| crystal | symmetry | functional | remark | E_onset (direct absorption, α = 1/μm) [eV] | calculated E_onset − E_g [eV] | E_onset (direct absorption, α = 10/μm) [eV] | absorption coefficient at 589 nm from direct transitions [per μm] | ideal PCE at 0.5 μm absorber thickness (direct transitions only) [%] |
|---|---|---|---|---|---|---|---|---|
| Dy2OS2 | P2_1/c | r2SCAN shifted to the HSE06 gap | 4f levels left out | 3.67 | 0.13 | 4.10 | 0.00 | 0.6 |
| CsPO2S | P-1 | r2SCAN+rVV10 shifted to the HSE06 gap | - | 5.89 | 0.33 | 6.24 | 0.00 | 0.0 |
| Ca3(BO3)P | P6_3/mmc | r2SCAN shifted to the HSE06 gap | - | 3.38 | 0.08 | 3.53 | 0.00 | 1.8 |
| BaHfCl6 | C2/c | r2SCAN+rVV10 shifted to the HSE06 gap | - | 5.39 | 0.17 | 5.62 | 0.00 | 0.0 |
| Na2AcIrH8 | P-3m1 | r2SCAN shifted to the HSE06 gap | - | 3.72 | 0.45 | 3.77 | 0.00 | 0.4 |
| Na2PbPa2O7 | Imm2 | r2SCAN shifted to the HSE06 gap | - | 5.12 | 0.23 | 5.47 | 0.00 | 0.0 |
| gadolinium calcium oxoborate (Ca4GdO(BO3)3) | Cm | r2SCAN shifted to the HSE06 gap | - | 6.36 | 0.17 | 7.55 | 0.00 | 0.0 |
| Ga2(HPO3)3·4H2O | P21 | r2SCAN shifted to the HSE06 gap | - | 7.74 | 0.30 | 8.32 | 0.00 | 0.0 |
| BaV(SO4)2 | R-3 | r2SCAN+U shifted to the HSE06 gap | - | 4.83 | 0.07 | 8.13 | 0.00 | 0.0 |
| Ca2MnTiO6 | I4/m | r2SCAN+U shifted to the HSE06 gap | - | 3.19 | 0.26 | 3.47 | 0.00 | 2.8 |
| C7H7CuNO6 | C2/c | r2SCAN+rVV10 shifted to the HSE06 gap | - | 4.31 | 0.10 | 5.69 | 0.00 | 0.0 |
| K2TlSmI6 | R3 | r2SCAN+rVV10 shifted to the HSE06 gap | 4f levels left out | 3.86 | 0.11 | 3.93 | 0.00 | 0.1 |
| TlNpVO6 | C2 | r2SCAN shifted to the HSE06 gap | - | 4.11 | 0.90 | 4.81 | 0.00 | 0.3 |
| Li3IBr2 | Imm2 | r2SCAN+rVV10 shifted to the HSE06 gap | - | 5.62 | 0.31 | 6.33 | 0.00 | 0.0 |
| C16H14CdN6 | P2_1/c | r2SCAN+rVV10 shifted to the HSE06 gap | - | 2.92 | 0.02 | 4.63 | 0.00 | 3.8 |
| Ho(TeO3)Cl | Pnma | r2SCAN shifted to the HSE06 gap | 4f levels left out | 5.36 | 0.07 | 5.38 | 0.00 | 0.0 |